Calculated properties

With r²SCAN, we obtain for TiNi$_{4}$Ir [C2/m, no. 12] an E$_{coh}$ (SOC) of 5.20 eV atom⁻¹.

Calculations on KPtH2Cl8 [P-1] with r2SCAN+rVV10 yield an E$_{coh}$ (SOC) of 2.65 eV atom⁻¹.

With r2SCAN+rVV10, we obtain for HfNF [Pmmn, no. 59] an E$_{coh}$ (SOC) of 6.82 eV atom⁻¹.

With r²SCAN, we obtain for Rb$_{3}$Ta$_{3}$O$_{6}$(BO$_{3}$)$_{2}$ [P$\bar{6}$2m, no. 189] an E$_{coh}$ (SOC) of 6.41 eV atom⁻¹.

With r²SCAN, we obtain for lithium osmate (LiOsO$_{3}$) [R$\bar{3}$c, no. 167] an E$_{coh}$ (SOC) of 5.09 eV atom⁻¹.

With r²SCAN, we obtain for RbOsNbO$_{6}$ [Cm, no. 8] an E$_{coh}$ (SOC) of 5.56 eV atom⁻¹.

Calculations on Li$_{2}$MgIrO$_{4}$ [P2/m, no. 10] with r²SCAN yield an E$_{coh}$ (SOC) of 4.72 eV atom⁻¹.

With r2SCAN+rVV10, we obtain for C$_{8}$H$_{6}$O$_{4}$S$_{2}$W [P$\bar{1}$, no. 2] an E$_{coh}$ (SOC) of 5.17 eV atom⁻¹.

Calculations on K$_{2}$CaTa$_{2}$O$_{7}$ [I4/mmm, no. 139] with r²SCAN yield an E$_{coh}$ (SOC) of 6.19 eV atom⁻¹.

With r²SCAN, we obtain for Na4WO5 [P-1] an E$_{coh}$ (SOC) of 4.78 eV atom⁻¹.

With r²SCAN, we obtain for Na$_{3}$MgIr$_{2}$O$_{6}$ [C2/m, no. 12] an E$_{coh}$ (SOC) of 4.50 eV atom⁻¹.

With r²SCAN, we obtain for Y2Pt2S7 [Fd-3m] an E$_{coh}$ (SOC) of 4.80 eV atom⁻¹.

Calculations on Hf$_{2}$Fe$_{2}$CoIrAl$_{2}$ [P$\bar{4}$m2, no. 115] with r²SCAN yield an E$_{coh}$ (SOC) of 5.47 eV atom⁻¹.

With r2SCAN+rVV10, we obtain for C$_{9}$H$_{20}$Cl$_{2}$N$_{2}$O$_{5}$Pt [P$\bar{1}$, no. 2] an E$_{coh}$ (SOC) of 4.25 eV atom⁻¹.

Calculations on IrPCl$_{2}$ [P3m1, no. 156] with r2SCAN+rVV10 yield an E$_{coh}$ (SOC) of 4.12 eV atom⁻¹.

Calculations on Rb2W2O3(O2)4·3H2O [P-1] with r²SCAN yield an E$_{coh}$ (SOC) of 4.29 eV atom⁻¹.